Calculated properties

Compound & Symmetry & Method & ΔEf [eV atom⁻¹] \\
\hline
SnZnSe2 & R3m, no. 160 & DFT-LDA & -0.39 \\